{"compound": "solid Os(C7H7O)(C5H5) (C7H7O has SMILES CC([O-])=C1C=CC=C1)", "system": "molecular crystal, space group P21/c, 4 formula units per primitive cell, hypothetical packing copied from the Ru analogue", "method": "r²SCAN+rVV10//rev-vdW-DF2", "remark": "the same calculation in rev-vdW-DF2 missed its lab check on differences between like compounds; melting and decomposition are ignored", "decadic logarithm of the saturation pressure p_sat in Pa at 25 °C": -3.8, "decadic logarithm of the saturation pressure p_sat in Pa at 75 °C": -0.9, "decadic logarithm of the saturation pressure p_sat in Pa at 125 °C": 1.3, "decadic logarithm of the saturation pressure p_sat in Pa at 175 °C": 3.0, "sublimation temperature at 1 Torr vapor pressure [K]": 421}
{"compound": "solid Fe(C10H12O)(CO)3 (C10H12O has SMILES CC(=O)C=CC1=CCCC=C1)", "system": "molecular crystal, space group P21/c, 4 formula units per primitive cell", "method": "rev-vdW-DF2", "remark": "this method missed its lab check on differences between like compounds; melting and decomposition are ignored; this method overstates metal-organics' vapor pressures, on average over tenfold; this functional's sublimation energies depend on the pseudopotentials", "decadic logarithm of the saturation pressure p_sat in Pa at 25 °C": -2.4, "decadic logarithm of the saturation pressure p_sat in Pa at 75 °C": 0.4, "decadic logarithm of the saturation pressure p_sat in Pa at 125 °C": 2.5, "decadic logarithm of the saturation pressure p_sat in Pa at 175 °C": 4.1, "sublimation temperature at 1 Torr vapor pressure [K]": 388}
{"compound": "solid Zr(C11H19O2)4 (C11H19O2 has SMILES CC(C)C(=O)C=C([O-])CC(C)(C)C)", "system": "molecular crystal, space group C2/c, 2 formula units per primitive cell, hypothetical packing copied from the Hf analogue", "method": "r²SCAN+rVV10//rev-vdW-DF2", "remark": "the same calculation in rev-vdW-DF2 missed its lab check on differences between like compounds; melting and decomposition are ignored; a very soft mode may overstate the entropy and pressure", "decadic logarithm of the saturation pressure p_sat in Pa at 25 °C": -13.6, "decadic logarithm of the saturation pressure p_sat in Pa at 200 °C": -0.5, "decadic logarithm of the saturation pressure p_sat in Pa at 250 °C": 1.6, "decadic logarithm of the saturation pressure p_sat in Pa at 300 °C": 3.4, "sublimation temperature at 1 Torr vapor pressure [K]": 536}
{"compound": "solid Sr(C5Me5)2(thf)2", "system": "molecular crystal, space group C2/c, 4 formula units per primitive cell", "method": "r²SCAN-D4//rev-vdW-DF2", "remark": "the same calculation in rev-vdW-DF2 missed its lab check on differences between like compounds; melting and decomposition are ignored; this method overstates metal-organics' vapor pressures, on average over tenfold", "decadic logarithm of the saturation pressure p_sat in Pa at 25 °C": -8.5, "decadic logarithm of the saturation pressure p_sat in Pa at 225 °C": 2.4, "decadic logarithm of the saturation pressure p_sat in Pa at 275 °C": 3.9, "decadic logarithm of the saturation pressure p_sat in Pa at 325 °C": 5.1, "sublimation temperature at 1 Torr vapor pressure [K]": 490}
{"compound": "solid Cr(C4H6)(CO)4 (C4H6 has SMILES C=CC=C)", "system": "molecular crystal, space group P-1, 2 formula units per primitive cell", "method": "r²SCAN-D4//rev-vdW-DF2", "remark": "the same calculation in rev-vdW-DF2 missed its lab check on differences between like compounds; melting and decomposition are ignored; this method overstates metal-organics' vapor pressures, on average over tenfold", "decadic logarithm of the saturation pressure p_sat in Pa at -25 °C": -0.9, "decadic logarithm of the saturation pressure p_sat in Pa at 25 °C": 1.9, "decadic logarithm of the saturation pressure p_sat in Pa at 75 °C": 3.9, "sublimation temperature at 1 Torr vapor pressure [K]": 303}
{"compound": "solid Mn2(C7H12N3)2(C5H5)2 (C7H12N3 has SMILES C1CN=C2[N-]CCCN2C1)", "system": "molecular crystal, space group P-1, 1 formula unit per primitive cell", "method": "PBE0-D4//rev-vdW-DF2", "remark": "the same calculation in rev-vdW-DF2 missed its lab check on differences between like compounds; melting and decomposition are ignored; this method overstates metal-organics' vapor pressures, on average over tenfold; the crystal's bond lengths may be wrong, to judge by measurements; a very soft mode may overstate the entropy and pressure", "decadic logarithm of the saturation pressure p_sat in Pa at 25 °C": -8.6, "decadic logarithm of the saturation pressure p_sat in Pa at 200 °C": 1.7, "decadic logarithm of the saturation pressure p_sat in Pa at 250 °C": 3.3, "decadic logarithm of the saturation pressure p_sat in Pa at 300 °C": 4.7, "sublimation temperature at 1 Torr vapor pressure [K]": 486}
{"compound": "solid Ag2(C10H19N2)2 (C10H19N2 has SMILES CC(C)(C)N=C1CCC(C)(C)[N-]1)", "system": "molecular crystal, space group P21/c, 2 formula units per primitive cell", "method": "r²SCAN+rVV10//rev-vdW-DF2", "remark": "the same calculation in rev-vdW-DF2 missed its lab check on differences between like compounds; melting and decomposition are ignored; a very soft mode may overstate the entropy and pressure", "decadic logarithm of the saturation pressure p_sat in Pa at 25 °C": -11.3, "decadic logarithm of the saturation pressure p_sat in Pa at 200 °C": -0.6, "decadic logarithm of the saturation pressure p_sat in Pa at 250 °C": 1.1, "decadic logarithm of the saturation pressure p_sat in Pa at 300 °C": 2.5, "sublimation temperature at 1 Torr vapor pressure [K]": 558}
{"compound": "crystalline CdBr₂", "system": "layered structure, space group P63mc, 2 formula units per primitive cell", "method": "PBE0-D4//rev-vdW-DF2", "remark": "the same calculation in rev-vdW-DF2 missed its lab check on differences between like compounds; melting and decomposition are ignored", "decadic logarithm of the saturation pressure p_sat in Pa at 25 °C": -15.6, "decadic logarithm of the saturation pressure p_sat in Pa at 350 °C": -0.4, "decadic logarithm of the saturation pressure p_sat in Pa at 400 °C": 0.6, "decadic logarithm of the saturation pressure p_sat in Pa at 450 °C": 1.5, "sublimation temperature at 1 Torr vapor pressure [K]": 764}
{"compound": "solid Mg(tmeda)(hfac)2", "system": "molecular crystal, space group C2/c, 2 formula units per primitive cell", "method": "PBE0-D4//rev-vdW-DF2", "remark": "the same calculation in rev-vdW-DF2 missed its lab check on differences between like compounds; melting and decomposition are ignored; this method overstates metal-organics' vapor pressures, on average over tenfold", "decadic logarithm of the saturation pressure p_sat in Pa at 25 °C": 2.1, "decadic logarithm of the saturation pressure p_sat in Pa at 50 °C": 3.4, "decadic logarithm of the saturation pressure p_sat in Pa at 100 °C": 5.4, "decadic logarithm of the saturation pressure p_sat in Pa at 150 °C": 7.0, "sublimation temperature at 1 Torr vapor pressure [K]": 298}
{"compound": "solid Mn(C5H4I)(CO)3 (C5H4I has SMILES Ic1cc[cH-]c1)", "system": "molecular crystal, space group P212121, 4 formula units per primitive cell", "method": "PBE0-D4//rev-vdW-DF2", "remark": "the same calculation in rev-vdW-DF2 missed its lab check on differences between like compounds; melting and decomposition are ignored; this method overstates metal-organics' vapor pressures, on average over tenfold; a very soft mode may overstate the entropy and pressure", "decadic logarithm of the saturation pressure p_sat in Pa at 0 °C": 0.0, "decadic logarithm of the saturation pressure p_sat in Pa at 25 °C": 1.4, "decadic logarithm of the saturation pressure p_sat in Pa at 50 °C": 2.5, "decadic logarithm of the saturation pressure p_sat in Pa at 100 °C": 4.3, "sublimation temperature at 1 Torr vapor pressure [K]": 314}
{"compound": "solid C12H27S3Sb (SMILES CC(C)(C)[S][Sb]([S]C(C)(C)C)[S]C(C)(C)C)", "system": "molecular crystal, space group P63, 2 formula units per primitive cell, an ordered model of a disordered crystal", "method": "r²SCAN-D4//rev-vdW-DF2", "remark": "the same calculation in rev-vdW-DF2 missed its lab check on differences between like compounds; melting and decomposition are ignored", "decadic logarithm of the saturation pressure p_sat in Pa at 25 °C": -0.9, "decadic logarithm of the saturation pressure p_sat in Pa at 100 °C": 2.8, "decadic logarithm of the saturation pressure p_sat in Pa at 150 °C": 4.6, "decadic logarithm of the saturation pressure p_sat in Pa at 200 °C": 5.9, "sublimation temperature at 1 Torr vapor pressure [K]": 356}